Simulation summary

formula  space group  system  theory  remark  result
monoclinic ordered HfSe₁.₄Te₀.₆  #8  neutral interstitial tellurium (Teᵢ), relative to the pure elements, supercell of 30 atoms  r2SCAN+D3(BJ)  -  defect formation energy 2.28 eV
In6Ga12As3BiSb14  P31m  -  PBEsol+D3(BJ)  -  calculated gap between the highest occupied and lowest unoccupied levels 0.000 eV
monoclinic B₃PAsSb(010) slab  #8  6.8 Å thick film  PBEsol  -  surface energy γ 1.54 J m-2
trigonal HgSbAs(11-20) slab  #156  4.0 Å thick film  r2SCAN  -  average nearest-neighbor distance 2.664 Å; film thickness (nucleus to nucleus) 2.194 Å; minimum atomic pair distance r_min 2.659 Å
tetragonal KNaMoO₂F₄(100) slab  #129  12.0 Å thick film  HISS  doubtful: the cells may differ in a second way, such as a distortion that only some of them made, so their differences needn't come from the stated change  ionization energy 8.85 eV
SrCa2Al  -  (110) film, about 8 Å thick (on the ordered crystal's own axes), with Sc for the outermost Ca  r2SCAN  -  calculated band-gap energy 0.00 eV
trigonal Ca₂CdI₆  #162  neutral calcium vacancy (VCa), relative to the pure elements, supercell of 27 atoms  LDA  doubtful: it includes the strain energy of another functional's geometry  defect formation energy 6.78 eV
monoclinic CdHgSSe  #6  antimony replacing cadmium (SbCd) (site 1 of 2), substitution level 1/8  HSE06  -  calculated max. energy gap near E_F 0.633 eV; calculated gap between the highest occupied and lowest unoccupied levels 0.000 eV
WRh2Al  P4/mmm  -  PET-MAD-S 1.6 (machine-learned potential)  -  bulk modulus K 215 GPa
hexagonal Hf₃N(11-20) slab  #182  5.5 Å thick film  r2SCAN  -  average DOS within approximately ±0.2 eV of the Fermi level 0.806 states/eV per atom
hexagonal Ti₄GaSn(11-20) slab  #187  9.2 Å thick film  rev-vdW-DF2  -  E_vac − E_F 4.54 eV
lacroixite (NaAlPO₄F)  -  neutral fluorine vacancy (VF), relative to the pure elements, supercell of 48 atoms  r2SCAN  -  defect formation energy 7.06 eV
tetragonal Cs₄RuO₄  #87  -  PBEsol  not the ground state  ΔH_f -1.25 eV atom⁻¹
WMoGeSi3  P4/mmm  Fe substituting for W (next to 2 Ge and 8 Si), 1 in 8  r2SCAN  -  length of lattice vector a 3.231 Å; c-axis lattice parameter 15.80 Å; mean dopant-site bond length (CN = 10) 2.602 Å; change in average atomic volume -0.402 %
orthorhombic Hf₂ZrN₄  #63  -  PET-OMAD-S (machine-learned potential)  -  polycrystalline shear modulus in the Voigt-Reuss-Hill approximation 136.8 GPa; E_Hill 345.5 GPa; Poisson's ratio (Voigt–Reuss–Hill average) 0.263; longitudinal wave velocity of the polycrystalline aggregate 6.454 km s⁻¹; transverse wave speed c_T in a polycrystalline solid 3.661 km s⁻¹; elastic Debye temperature θ_D 533.6 K
Li2CrO2F  P-3m1  -  PBEsol  not the ground state  largest single-site spin moment (m_max) 2.528 μ_B